r2SCAN+rVV10//rev-vdW-DF2 run on HI(ads) → H(ads) + I(ads) over Ir(111) at 2.9 nm⁻² CH2CHCH2 precoverage, 1.03 nm² cell (remark: the same calculation in rev-vdW-DF2 missed its lab check on clean surfaces' barriers; an adsorbed state may be short-lived; no saddle, as the path falls straight to the products) finished: proposed-path barrier height above the adsorbed initial state = 0.04 eV
rev-vdW-DF2 run on Ru(dmbd)(CO)3* → Ru(CO)3* + dmbd* on Ru(10-15) + 5.9 CO/nm², 1.69 nm² cell, dmbd: 2,3-dimethylbutadiene (remark: this method missed its lab check on clean surfaces' barriers; no saddle was found on the path) finished: proposed-path barrier height above the adsorbed initial state = 1.11 eV
r2SCAN+rVV10//rev-vdW-DF2 run on elementary step SiHF2* + * → SiF2* + H* on Rh(100) (remark: the same calculation in rev-vdW-DF2 missed its lab check; no saddle was found on the path) finished: proposed-path barrier height above the adsorbed initial state = 0.00 eV
optB88-vdW//rev-vdW-DF2 run on SiH3CH3* dissociation into SiH2CH3* and H* on Si-terminated NbSi2(10-12) with 9.1 preadsorbed Cl atoms per nm², 1.53 nm² cell (remark: the same calculation in rev-vdW-DF2 missed its lab check on clean surfaces' barriers; the surface itself rearranges; an adsorbed state may be short-lived; the layer has a lower arrangement that the search missed; the layer rearranges into a higher form than its reference, and a lower one may exist; the search may have missed a lower arrangement of the layer; may include a further rebuilding of the surface; the barrier may be far too high, as the top wasn't joined to the reactant; getting through the layer probably has a higher barrier; no saddle, as the path falls straight to the products) finished: proposed-path barrier height above the adsorbed initial state = 0.75 eV